Simulation summary

When rhombohedral NaDySe₂ (space group #166) is calculated with r²SCAN+rVV10, the mean atoms-in-molecules (AIM) basin volume for Na is 9.4 Å3, the mean atoms-in-molecules (AIM) basin volume for Dy is 16.3 Å3 and the mean atoms-in-molecules (AIM) basin volume for Se is 37.2 Å3. We ran r²SCAN+rVV10 on monoclinic AgTe₂Cl (space group #14) and found that its mean atoms-in-molecules (AIM) basin volume for Ag is 21.9 Å3, its mean atoms-in-molecules (AIM) basin volume for Te is 33.1 Å3 and its mean atoms-in-molecules (AIM) basin volume for Cl is 28.6 Å3. We ran DFT (r2SCAN) on orthorhombic Ba₇Ge₆ (space group #62) and found that its mean atoms-in-molecules (AIM) basin volume for Ba is 31.8 Å3 and its mean atoms-in-molecules (AIM) basin volume for Ge is 39.2 Å3. When triclinic K₂CrMoN₄ (space group #1) is calculated with DFT (r2SCAN), the mean atoms-in-molecules (AIM) basin volume for K is 19.9 Å3, the mean atoms-in-molecules (AIM) basin volume for Cr is 8.8 Å3, the mean atoms-in-molecules (AIM) basin volume for Mo is 12.3 Å3 and the mean atoms-in-molecules (AIM) basin volume for N is 18.0 Å3. We ran DFT (r2SCAN) on tetragonal Sc₂RuPt (space group #123) and found that its mean atoms-in-molecules (AIM) basin volume for Sc is 9.9 Å3, its mean atoms-in-molecules (AIM) basin volume for Ru is 22.6 Å3 and its mean atoms-in-molecules (AIM) basin volume for Pt is 24.9 Å3. When monoclinic AuRhF₅ (space group #15) is calculated with DFT (r2SCAN), the mean atoms-in-molecules (AIM) basin volume for Au is 20.6 Å3, the mean atoms-in-molecules (AIM) basin volume for Rh is 12.0 Å3 and the mean atoms-in-molecules (AIM) basin volume for F is 13.6 Å3. When cubic Ta₃SiN₄ (space group #221) is calculated with DFT (r2SCAN), the mean atoms-in-molecules (AIM) basin volume for Ta is 10.9 Å3, the mean atoms-in-molecules (AIM) basin volume for Si is 8.8 Å3 and the mean atoms-in-molecules (AIM) basin volume for N is 10.8 Å3. When Zr3Ir2 (space group P-3m1) is calculated with DFT (r2SCAN), the mean atoms-in-molecules (AIM) basin volume for Zr is 14.8 Å3 and the mean atoms-in-molecules (AIM) basin volume for Ir is 29.0 Å3. When Mo3Cr3Ga2 (space group Pmm2) is calculated with DFT (r2SCAN), the mean atoms-in-molecules (AIM) basin volume for Mo is 16.1 Å3, the mean atoms-in-molecules (AIM) basin volume for Cr is 12.1 Å3 and the mean atoms-in-molecules (AIM) basin volume for Ga is 14.4 Å3. When orthorhombic Sr₃Pd₄Si₄ (space group #71) is calculated with DFT (r2SCAN), the mean atoms-in-molecules (AIM) basin volume for Sr is 18.3 Å3, the mean atoms-in-molecules (AIM) basin volume for Pd is 23.7 Å3 and the mean atoms-in-molecules (AIM) basin volume for Si is 20.2 Å3. When TlPaOBr4 (space group C2/m) is calculated with r²SCAN+rVV10, the mean atoms-in-molecules (AIM) basin volume for Tl is 30.7 Å3, the mean atoms-in-molecules (AIM) basin volume for Pa is 17.9 Å3, the mean atoms-in-molecules (AIM) basin volume for O is 16.3 Å3 and the mean atoms-in-molecules (AIM) basin volume for Br is 36.7 Å3. When cubic TaNb₂Ru (space group #216) is calculated with DFT (r2SCAN), the mean atoms-in-molecules (AIM) basin volume for Ta is 15.8 Å3, the mean atoms-in-molecules (AIM) basin volume for Nb is 15.4 Å3 and the mean atoms-in-molecules (AIM) basin volume for Ru is 19.9 Å3. When triclinic C₁₄H₁₁ClF₃N (space group #2) is calculated with r²SCAN+rVV10, the mean atoms-in-molecules (AIM) basin volume for C is 10.0 Å3, the mean atoms-in-molecules (AIM) basin volume for H is 5.9 Å3, the mean atoms-in-molecules (AIM) basin volume for N is 13.2 Å3, the mean atoms-in-molecules (AIM) basin volume for Cl is 32.9 Å3 and the mean atoms-in-molecules (AIM) basin volume for F is 15.4 Å3. When C11H8F7N2O3PS (space group Pc) is calculated with r²SCAN+rVV10, the mean atoms-in-molecules (AIM) basin volume for C is 9.5 Å3, the mean atoms-in-molecules (AIM) basin volume for H is 5.3 Å3, the mean atoms-in-molecules (AIM) basin volume for P is 2.6 Å3, the mean atoms-in-molecules (AIM) basin volume for O is 17.7 Å3, the mean atoms-in-molecules (AIM) basin volume for N is 11.0 Å3 and the mean atoms-in-molecules (AIM) basin volume for S is 4.7 Å3. When ZrNb2Mn3 (space group P4/mmm) is calculated with DFT (r2SCAN), the mean atoms-in-molecules (AIM) basin volume for Zr is 17.4 Å3, the mean atoms-in-molecules (AIM) basin volume for Nb is 16.4 Å3 and the mean atoms-in-molecules (AIM) basin volume for Mn is 16.5 Å3. We ran DFT (r2SCAN) on MoMn8Ru3 (space group P3m1) and found that its mean atoms-in-molecules (AIM) basin volume for Mo is 15.4 Å3, its mean atoms-in-molecules (AIM) basin volume for Mn is 11.0 Å3 and its mean atoms-in-molecules (AIM) basin volume for Ru is 17.1 Å3. When Mg2TiO4 (space group C2) is calculated with DFT (r2SCAN), the mean atoms-in-molecules (AIM) basin volume for Mg is 4.9 Å3, the mean atoms-in-molecules (AIM) basin volume for Ti is 6.8 Å3 and the mean atoms-in-molecules (AIM) basin volume for O is 14.6 Å3. When rhombohedral Sc₂Au₂Zn₁₅ (space group #166) is calculated with DFT (r2SCAN), the mean atoms-in-molecules (AIM) basin volume for Sc is 12.7 Å3, the mean atoms-in-molecules (AIM) basin volume for Au is 21.6 Å3 and the mean atoms-in-molecules (AIM) basin volume for Zn is 14.8 Å3. When monoclinic Ca₃Cu₇Si₄ (space group #12) is calculated with DFT (r2SCAN), the mean atoms-in-molecules (AIM) basin volume for Ca is 13.5 Å3, the mean atoms-in-molecules (AIM) basin volume for Cu is 15.6 Å3 and the mean atoms-in-molecules (AIM) basin volume for Si is 20.1 Å3. We ran r²SCAN+rVV10 on cubic Cs₂PaUSe₆ (space group #225) and found that its mean atoms-in-molecules (AIM) basin volume for Cs is 36.9 Å3, its mean atoms-in-molecules (AIM) basin volume for Pa is 19.9 Å3, its mean atoms-in-molecules (AIM) basin volume for U is 19.6 Å3 and its mean atoms-in-molecules (AIM) basin volume for Se is 35.8 Å3. When monoclinic C₃H₉N₉O (space group #4) is calculated with r²SCAN+rVV10, the mean atoms-in-molecules (AIM) basin volume for C is 4.5 Å3, the mean atoms-in-molecules (AIM) basin volume for H is 2.8 Å3, the mean atoms-in-molecules (AIM) basin volume for O is 16.6 Å3 and the mean atoms-in-molecules (AIM) basin volume for N is 14.4 Å3. When orthorhombic Ti₄AlN₂ (space group #63) is calculated with DFT (r2SCAN), the mean atoms-in-molecules (AIM) basin volume for Ti is 10.6 Å3, the mean atoms-in-molecules (AIM) basin volume for Al is 21.3 Å3 and the mean atoms-in-molecules (AIM) basin volume for N is 11.9 Å3. When tetragonal Sr₅MgGa₄ (space group #123) is calculated with DFT (r2SCAN), the mean atoms-in-molecules (AIM) basin volume for Sr is 21.9 Å3, the mean atoms-in-molecules (AIM) basin volume for Mg is 43.4 Å3 and the mean atoms-in-molecules (AIM) basin volume for Ga is 38.3 Å3. We ran DFT (r2SCAN) on cubic CeRhTe (space group #216) and found that its mean atoms-in-molecules (AIM) basin volume for Ce is 21.2 Å3, its mean atoms-in-molecules (AIM) basin volume for Rh is 21.2 Å3 and its mean atoms-in-molecules (AIM) basin volume for Te is 31.7 Å3. We ran DFT (r2SCAN) on orthorhombic YNiAl₂ (space group #63) and found that its mean atoms-in-molecules (AIM) basin volume for Y is 16.1 Å3, its mean atoms-in-molecules (AIM) basin volume for Ni is 27.1 Å3 and its mean atoms-in-molecules (AIM) basin volume for Al is 13.8 Å3. When tetragonal Pd₅Au₂In (space group #139) is calculated with DFT (r2SCAN), the mean atoms-in-molecules (AIM) basin volume for Pd is 15.8 Å3, the mean atoms-in-molecules (AIM) basin volume for Au is 17.4 Å3 and the mean atoms-in-molecules (AIM) basin volume for In is 14.4 Å3. When Ca2Pt3GaGe4 (space group P-4m2) is calculated with DFT (r2SCAN), the mean atoms-in-molecules (AIM) basin volume for Ca is 13.7 Å3, the mean atoms-in-molecules (AIM) basin volume for Pt is 25.1 Å3, the mean atoms-in-molecules (AIM) basin volume for Ga is 16.6 Å3 and the mean atoms-in-molecules (AIM) basin volume for Ge is 17.5 Å3. When tetragonal CaMgGa₃ (space group #119) is calculated with DFT (r2SCAN), the mean atoms-in-molecules (AIM) basin volume for Ca is 15.1 Å3, the mean atoms-in-molecules (AIM) basin volume for Mg is 6.8 Å3 and the mean atoms-in-molecules (AIM) basin volume for Ga is 27.1 Å3. We ran DFT (r2SCAN) on Li4Ca3Sn2N6 (space group C2/m) and found that its mean atoms-in-molecules (AIM) basin volume for Li is 3.1 Å3, its mean atoms-in-molecules (AIM) basin volume for Ca is 13.4 Å3, its mean atoms-in-molecules (AIM) basin volume for Sn is 14.9 Å3 and its mean atoms-in-molecules (AIM) basin volume for N is 20.0 Å3. We ran DFT (r2SCAN) on A15 V₃Al and found that its mean atoms-in-molecules (AIM) basin volume for V is 13.7 Å3 and its mean atoms-in-molecules (AIM) basin volume for Al is 15.7 Å3. We ran DFT (r2SCAN) on CaYRu2Si4 (space group Pm) and found that its mean atoms-in-molecules (AIM) basin volume for Ca is 13.2 Å3, its mean atoms-in-molecules (AIM) basin volume for Y is 15.8 Å3, its mean atoms-in-molecules (AIM) basin volume for Ru is 21.3 Å3 and its mean atoms-in-molecules (AIM) basin volume for Si is 17.8 Å3. We ran r²SCAN+rVV10 on monoclinic Cs₂PaI₂Br₄ (space group #12) and found that its mean atoms-in-molecules (AIM) basin volume for Cs is 39.8 Å3, its mean atoms-in-molecules (AIM) basin volume for Pa is 21.1 Å3, its mean atoms-in-molecules (AIM) basin volume for I is 50.3 Å3 and its mean atoms-in-molecules (AIM) basin volume for Br is 40.0 Å3.